Computed values

antipolar Pbca phase of HfO₂ with Mg substituted on 3.12% of the cation sites and 1.56% of the O sites vacant for charge compensation, εxx = εyy = -3% referred to the polar phase's (001) plane, this phase's own lowest-energy orientation, one SQS realization, Hf₃₁MgO₆₃ by LDA (remark: not checked against measurements) => total energy difference with respect to the Pca2_1 ferroelectric film -90.2 meV per formula unit
OH-terminated disordered RuO₂ layer on Ru(0001) at 3.8 OH/nm², modelling native ruthenium oxide, reaction O-H* + SiMe3(NMe2) → O-SiMe3* + HNMe2 (SiMe3(NMe2) = (dimethylamino)trimethylsilane), in-plane cell area 1.57 nm², pressure of the gas 10 Pa by transition-state theory on r2SCAN+rVV10 (remark: not checked against measurements; one patch of a glass that a learned potential made; other bonds change too; with estimated vibrations) => −kB d ln k_des/d(1/T) of the gaseous product at 250 °C 1.43 eV, log10 of the pre-exponential factor for product desorption in s⁻¹ at 250 °C 18.4, log10 of the rate coefficient for desorption of the gaseous product in s⁻¹ at 250 °C 4.6
the reaction BHI2* → BI2* + H* on Cu(111) by harmonic transition-state theory on RPBE//rev-vdW-DF2 (remark: only an estimate, as no saddle converged; the reactant is unbound in this method, so this means little) => lg(k_fwd/s⁻¹) at 200 °C 11.8, lg(k_fwd/s⁻¹) at 300 °C 12.0, lg(k_fwd/s⁻¹) at 400 °C 12.1
amorphous Al₂O₃ with 7.2 OH per 100 Å² of surface, H2 adsorbed on a full inhibitor layer of methanesulfonic acid (bound by MeSO3H + OH* → CH3SO3* + H2O; 3.6 per nm²), in-plane cell area 1.11 nm², pressure of the gas 10 Pa by transition-state theory on ωB97M-V//r2SCAN+rVV10 (remark: r2SCAN+rVV10 missed its lab check on layers' densities and losses; one patch of a glass that a learned potential made; the reference surface relaxed to a lower form; the slab has a lower form) => log10 of the equilibrium fractional coverage by the intact molecule at 250 °C, ignoring reactions -7.7
single Cl impurity on a subsurface Ni site 2.0 Å deep in ferromagnetic Ni(111) by rev-vdW-DF2 (remark: this method missed its lab check on pure metals) => substitutional defect formation energy E_f (Cl source: gaseous HCl − ½ H₂, Ni sink: ferromagnetic solid Ni) 2.88 eV, energy of segregation from the corresponding site 4.0 Å deep to this site (negative if favorable) -0.01 eV
RhAl (space group Pm-3m), H trapped at a vacancy of Rh, H next to 1 Rh and 4 Al, including the vacancy's formation, H taken from H2 gas, removed Rh referred to the pure element by RPBE on rescaled r2SCAN geometries (remark: not checked against measurements) => energy of solution ΔE_sol (ZPE not included) 2.42 eV, energy of dissolution (r2SCAN ZPVE included) 2.49 eV
a-InGaZnO₄, O atom (neighbours Ga at 1.88 Å (which has 4 O), Zn at 2.04 Å (4 O), In at 2.11 Å (5 O), Zn at 2.37 Å (4 O); 2.05 Å from the defect) at an O vacancy (charge +2; the missing O was bonded to 2 In and 2 Zn; nearest metals Zn at 2.1 Å, In at 2.3 Å, In at 2.4 Å, Zn at 2.6 Å and Ga at 3.2 Å), smeared by 1 eV, energy axis anchored to the peak position measured for ZnO by LAK with a full core hole on r2SCAN geometries (remark: such values missed their lab check; a learned potential made the glass) => rising-edge energy at 0.25 Mb in the O K-edge absorption spectrum 531.86 eV, normalized first moment of the O K-edge XAS spectrum over 528–548 eV 538.31 eV, O K-edge XAS peak position (1st of 2 peaks) 533.9 eV, energy of the 2nd of 2 peaks in the O K-edge XANES 538.1 eV
4H-SiC (space group P63mc), Cl on C's site, on the hexagonal site of C, net spin 1 μB at charge +2 and 0 μB at charge +1 by DD-r2SCAN (remark: the spin is unsure; such barriers missed their lab check, and real ones can be far lower) => classical barrier to hole trapping by the defect in charge state +1, from configuration-coordinate curves 1.63 eV, Marcus barrier for hole capture in charge state +1 2.24 eV
wurtzite Al₀.₇₅Sc₀.₂₅N with 8.33% Zn and 8.33% Zr on the cation sublattice, no applied stress, one SQS realization with cell contents Al₂₈Sc₁₂Zr₄Zn₄N₄₈ by HSE06 (remark: the same calculation in r2SCAN+rVV10 missed its lab check) => electronic dielectric constant in the basal plane 4.98, electronic dielectric constant along [0001] 5.23
α-cristobalite SiO₂(101) surface with 4.9 single silanols/nm², etch step (*NH)(*O)2SiF + HF(g) → (*NH)(*O)SiF2 + *OH (HF breaking the Si-O back bond; NH in place of one of the site's O neighbours), cell area 1.63 nm² by HSE06-D3(BJ)//r2SCAN+rVV10 with a CCSD(T) cluster correction (remark: r2SCAN+rVV10 missed its lab check on barriers) => activation energy from the adsorbed state 1.68 eV, ETS (relative to separated reactants) 1.06 eV, Ea (reverse) 0.62 eV
InAs, point defect S_As, net charge +1 per defect, number density 1 x 10^20/cm^3, scattering by free charge carriers excluded by r2SCAN + T-matrix and Boltzmann transport (remark: this method missed its lab check on dopants that give free carriers; the host's gap nearly or wholly closes in this functional) => ⟨τph-def⁻¹⟩ at 0.5 THz (mass difference only) 0.0085 ns⁻¹, ⟨τph-def⁻¹⟩ at 1 THz (mass difference only) 0.19 ns⁻¹, ⟨τph-def⁻¹⟩ at 1.5 THz (mass difference only) 2.4 ns⁻¹, ⟨τph-def⁻¹⟩ at 2 THz (mass difference only) 3.6 ns⁻¹
monoclinic HfO₂, F_O-V_O complex, charge state -1, at two O sites coordinated by 4 Hf at 2.14–2.25 Å and 3 Hf at 2.04–2.14 Å, respectively by r2SCAN => Hf Bader charge (one atom, 3.0 Å from the defect center) 2.65 e, O Bader charge (one atom, 3.0 Å from the defect center) -1.29 e, q_Bader(O) averaged over 2 atoms 3.2 Å from the defect center -1.35 e, Hf Bader charge (one atom, 3.5 Å from the defect center) 2.64 e, Hf Bader charge (one atom, 3.7 Å from the defect center) 2.28 e, partial charge q from Bader analysis of one O atom 3.9 Å away from the defect center, the lower in signed value of 2 types there -1.37 e
cubic ZnTe (space group F4̄3m), APB on (110), after in-plane rigid-body translation from the ideal structure, 3% compressive strain normal to the plane, including work against the constant stress by PBEsol on r2SCAN geometries (remark: not checked against measurements) => planar fault energy 1113 mJ/m²
BN (space group P63/mmc), (0001) surface, layered hexagonal structure, 19.6 Å slab, relaxed in the 1×1 cell, cut between atomic planes 3.26 Å apart, with B and N outermost on both sides, for the outermost B atom by r2SCAN+rVV10 => vertical shift from the bulk lattice site (positive towards the vacuum) 0.03 Å, displacement parallel to the surface from the ideal bulk site 0.00 Å, q_Bader 2.27 e, closest B-N contact 1.443 Å
bare W(110) surface, HfCl4 adsorbed on a full inhibitor layer of CF3COOH (bound by CF3COOH → C2OF3* + O* + ½ H2; 3.4 per nm²), surface cell area 1.48 nm² by optB88-vdW//r2SCAN+rVV10 (remark: not checked against measurements) => adsorption energy for molecular (undissociated) adsorption, negative if favorable -1.15 eV
Si-C bond breaking by HF in the water-solvated Si(OH)₃-CH₃ cluster model of a low-permittivity organosilicate, microsolvated by 3 extra waters, 1 mol/L etchant, associative route by LC-ωPBE-D3(BJ)/SMD//B3LYP-D4 (remark: this method missed its lab check; the change with temperature is unreliable) => log10(k_Eyring/s⁻¹) per bond at 80 °C with 1 mol/L etchant -13.1